| crystal | case | theory | remark | result |
|---|---|---|---|---|
| m-hafnium oxide | substitutional Te on the O site (Te_O), charge -1, spin 1/2, on the O site with 3 Hf at a mean 2.08 Å, about C1 symmetry, nucleus: O with 3 Hf at 2.05 to 2.24 Å, 2.24 Å from the atom with the most spin | r2SCAN on HSE06 geometries | - | quadrupole coupling eQVzz/h of ¹⁷O 1.82 MHz; net spin on the atom (in its Voronoi cell) 0.043 electrons |
| fluorinated (-111) facet of m-ZrO2 carrying 18.0 F per square nanometre | reaction Zr* + 4 F* + 3 H(Me2amd)(g) → Zr vacancy + ZrF(Me2amd)3(g) + 3 HF(g) (Me2amd = N,N'-dimethylacetamidinate) at a top Zr atom (originally bonded to 6 F; already out on the surface, 6.4 Å from its lattice site), reconstructed surface, 1.33 nm² cell | rev-vdW-DF2//r2SCAN+rVV10 | r2SCAN+rVV10 missed its lab check on which materials etch; the surface has many rebuilt forms, and lower ones may exist; the surface is metastable, as it has a lower form | overall reaction energy per atom removed 3.49 eV |
| HCOO adsorbed on Ru(10-15) precovered with 1.2 dmbd per nm² | 1.69 nm² cell, dmbd: 2,3-dimethylbutadiene | r2SCAN+rVV10//rev-vdW-DF2 | the same calculation in rev-vdW-DF2 missed its lab check on clean surfaces; the clean surface's cell may differ in width | change in adsorption energy from the clean surface (positive if weaker) -0.01 eV |
| a-SiBCN containing 8 at.% H (Si28B24N54C8H10 cell) | reaction Si-N + CH3OH → Si-OCH3 + H-N of one molecule with one Si-N bond, one bond chosen as representative, 1.78 Å long, coordination 4 N at the attacked Si and 3 Si at the leaving N, angles to the bond at that N 111° and 122° | PBE0-D3(BJ) on r2SCAN+rVV10 geometries | the glass is a bond-switching model; this glass's gap and easiest reactions may be those of defects | calculated gap of the cell at Γ (before the molecule comes) 4.30 eV; calculated gap of the cell at Γ (with the molecule beside it, before it reacts) 4.36 eV; calculated gap of the cell at Γ (at the transition state) 4.34 eV; calculated gap of the cell at Γ (in the product) 4.30 eV |
| the reaction Cu(Cp)* + O* → Cu(cyclo[CCHCHCHCH])* + OH* on Cu(111) | - | rev-vdW-DF2 | - | C-H distance in the transition state (breaking bond) 1.48 Å; H-O distance in the transition state (forming bond) 1.20 Å; magnitude of the transition state's imaginary frequency (rigid slab) 1325 cm-1; net Bader charge on the adsorbate in the transition state -1.00 e; zero-point correction to the forward barrier -0.19 eV |
| the reaction CF3C(O)CO* → CF3CO* + CO* on Ir(100) | - | harmonic transition-state theory on rev-vdW-DF2 | this method missed its lab check on barriers | log10 of the forward rate constant in s⁻¹ (200 °C) 12.2; log10 of the forward rate constant in s⁻¹ (300 °C) 12.4; log10 of the forward rate constant in s⁻¹ (400 °C) 12.6; log10 of the backward rate constant in s⁻¹ (300 °C, per site at unit coverages) -2.5 |
| (101)-oriented alpha-cristobalite SiO2 with 4.9 Q3 Si-OH surface sites per nm² | band of the antisymmetric N-C stretch of CH3 bonded to N (mixed with the rock of CH3 bonded to N; the lower in wavenumber of 2 such; one mode per cell) at the reacting site after the step O-HfCl3* + Me2NNH2 → O-HfCl2(NHNMe2)* + HCl (earlier: HfCl4 binds at O-H and loses Cl as HCl), supercell cross-section 1.6 nm² | GGA-PBEsol | the product may have lower forms | mean length of the stretching bonds 1.465 Å |
| amorphous HfO2 layer between (001)-oriented TiN electrodes | N atom (bonded to 4 Ti at 2.05 to 2.12 Å and 1 Hf at 2.17 Å; 2.2 Å from the defect's centre; in the electrode's outer plane) at a Ti vacancy (in the electrode's outer plane) in a stack | PBEsol ΔSCF on r2SCAN geometries | atoms' shifts narrowly missed their lab check; one small model of the interface; the stack has a lower, rebuilt form | core-level N 1s binding energy (from the Fermi level, calibrated to one measured line) 396.96 eV; core-level N 1s binding-energy shift (relative to the mean line inside the electrode without the defect) -0.40 eV; initial-state part of the N 1s shift (relative to the mean line inside the electrode without the defect) -0.50 eV; final-state (screening) part of the N 1s shift (relative to the mean line inside the electrode without the defect) 0.10 eV |
| aqueous oxidation of the Ge-Ge bond of Ge(OGeH3)3-GeH3 (a cluster model of germanium under its native oxide) by peracetic acid | explicit solvation by 3 extra waters, 1 molar etchant, oxidation in more than one elementary step | ωB97M-V/C-PCM//B3LYP-D4 | this method missed its lab check; the change with temperature is unreliable; B3LYP-D4 and ωB97M-V disagree, so the saddle may be misplaced; ωB97M-V's barriers for Ge and SiGe are far above those from measured etch rates | log10 of the Eyring rate per bond in s⁻¹ (80 °C, 1 mol/L of etchant) -6.5 |
| hydroxylated hexagonal La2O3(0001), with 10.0 OH per nm² | Al atom (in C2H6AlO; bonded to O and C, and to 2 O of the surface) of the adsorbed product of the step O-AlEt2* + H2O → O-AlEt(OH)* + C2H6 (earlier: AlEt3 monomer binds at O-H and loses Et as C2H6), coverage 0.83 per nm² | r2SCAN ΔSCF on r2SCAN+rVV10 geometries | not checked against measurements; one of several forms of this termination; the surface is metastable, as it has a lower form; the product may have lower forms | initial-state part of the Al 2p3/2 shift (relative to Al bonded to 3 C in gaseous AlEt3) -1.05 eV |
| first transition state of Si-N bond breaking in the wet etching of SiCN by aqueous HF2⁻ (cluster model SiF3-N(CH3)SiH3) | 3 further explicit waters, etchant at 1 mol/L, associative path; at this point: Si-F forms | ωB97M-V/SMD//B3LYP-D4 | - | Si-N Wiberg bond order (bond to the leaving group) 0.83; intrinsic atomic orbital charge on the central Si 2.03 e; intrinsic atomic orbital charge on the leaving N -1.04 e; Si-F Wiberg bond order (forming bond) 0.12 |
| gas-phase reaction Ru(C2H5)Cp(CO)2 + Si(NH2)(OSiH3)3 → Ru(NHSi(OSiH3)3)Cp(CO)2 + C2H6 | second reactant: a molecular model of an amino group on oxide; surface modeled: silicon oxynitride | transition-state theory with Eckart tunneling on PBE0-D3(BJ)//ωB97X-D3(BJ) | not checked against measurements | log10 of the rate constant in cm³ molecule⁻¹ s⁻¹ (100 °C, high-pressure limit) -45.2; log10 of the rate constant in cm³ molecule⁻¹ s⁻¹ (200 °C, high-pressure limit) -39.3; log10 of the rate constant in cm³ molecule⁻¹ s⁻¹ (300 °C, high-pressure limit) -35.5; log10 of the rate constant in cm³ molecule⁻¹ s⁻¹ (400 °C, high-pressure limit) -32.8 |